DFT results

HSE06 hybrid DFT gives tetragonal AgSrSi$_3$ in I4mm (remark: without LO-TO splitting) a highest phonon wavenumber at q = 0 (without LO–TO splitting) of 358 1/cm. r2SCAN meta-GGA gives monoclinic AlScCs$_2$Te$_4$ in C2 (+3% biaxial strain in the (001) plane, other dimensions held) (remark: without LO-TO splitting) a highest phonon wavenumber at q = 0 (without LO–TO splitting) of 336 1/cm. DFT-LDA gives tetragonal In$_3$NaP$_2$Te$_2$ in P$\bar{4}$m2 (remark: without LO-TO splitting) a highest phonon wavenumber at q = 0 (without LO–TO splitting) of 314 1/cm. HSE06 hybrid DFT predicts that TaAgAl in Imma (remark: without LO-TO splitting) has a highest phonon wavenumber at q = 0 (without LO–TO splitting) of 467 1/cm. DFT (PBEsol) predicts that orthorhombic Mn$_3$V$_6$Ti$_2$Hf in Immm (-3.6% biaxial strain in the (001) plane) (remark: without LO-TO splitting) has a highest phonon wavenumber at q = 0 (without LO–TO splitting) of 328 1/cm. HSE06 hybrid DFT predicts that Mg2CoZn2Hg in C2/m (remark: without LO-TO splitting) has a highest phonon wavenumber at q = 0 (without LO–TO splitting) of 281 1/cm. PET-OMat-S (machine-learned potential) gives tetragonal Pd$_3$Fe$_2$Mn in P4/mmm (on the lattice of MnFe2Co3) (remark: without LO-TO splitting) a highest phonon wavenumber at q = 0 (without LO–TO splitting) of 283 1/cm. HSE06 hybrid DFT predicts that trigonal Ta$_2$PbBa$_3$O$_9$ in P$\bar{3}$m1 (remark: without LO-TO splitting) has a highest phonon wavenumber at q = 0 (without LO–TO splitting) of 833 1/cm. r2SCAN meta-GGA predicts that cubic Zn$_4$ZrY in F$\bar{4}$3m (on the lattice of YZrAl4) (remark: without LO-TO splitting) has a highest phonon wavenumber at q = 0 (without LO–TO splitting) of 204 1/cm. r2SCAN meta-GGA gives trigonal Mn$_2$CaAs$_2$ in P$\bar{3}$m1 (+2% biaxial strain in the (0001) plane) (remark: not the ground state; without LO-TO splitting) a highest phonon wavenumber at q = 0 (without LO–TO splitting) of 209 1/cm. DFT (PBEsol) predicts that PdIn2 in I4/mcm (+1.6% biaxial strain in the (100) plane, other dimensions held) (remark: without LO-TO splitting) has a highest phonon wavenumber at q = 0 (without LO–TO splitting) of 190 1/cm. r2SCAN meta-GGA predicts that trigonal AgScSe$_2$ in P$\bar{3}$m1 (remark: without LO-TO splitting) has a highest phonon wavenumber at q = 0 (without LO–TO splitting) of 268 1/cm.